NaAgPb2I6 (R3, rhombohedral) by r²SCAN+rVV10 => mean Bader effective charge Q_B of Na 0.86 e, mean Bader effective charge Q_B of Ag 0.42 e, mean Bader effective charge Q_B of Pb 1.02 e, mean Bader effective charge Q_B of I -0.55 e
MgNbZnIn (Pmmm, orthorhombic) by r2SCAN => mean Bader effective charge Q_B of Mg 1.53 e, mean Bader effective charge Q_B of Nb 0.12 e, mean Bader effective charge Q_B of Zn -0.77 e, mean Bader effective charge Q_B of In -0.88 e
W3Fe (Cmmm) by r2SCAN => mean Bader effective charge Q_B of W 0.01 e, mean Bader effective charge Q_B of Fe -0.03 e
CaIr3Ga4 (P4/mmm, tetragonal) by r2SCAN => mean Bader effective charge Q_B of Ca 1.46 e, mean Bader effective charge Q_B of Ir -1.31 e, mean Bader effective charge Q_B of Ga 0.62 e
Y2PdPt (Pmc21) by r2SCAN => mean Bader effective charge Q_B of Y 1.69 e, mean Bader effective charge Q_B of Pd -1.49 e, mean Bader effective charge Q_B of Pt -1.89 e
LaGa3Ge (Cmcm, orthorhombic) by r2SCAN => mean Bader effective charge Q_B of La 1.45 e, mean Bader effective charge Q_B of Ga -0.19 e, mean Bader effective charge Q_B of Ge -0.89 e
Ba4GaO (Pmn21, orthorhombic) by r2SCAN => mean Bader effective charge Q_B of Ba 0.91 e, mean Bader effective charge Q_B of Ga -2.13 e, mean Bader effective charge Q_B of O -1.49 e
YAgAl3 (I4mm, tetragonal) by r2SCAN => mean Bader effective charge Q_B of Y 1.63 e, mean Bader effective charge Q_B of Ag -2.43 e, mean Bader effective charge Q_B of Al 0.27 e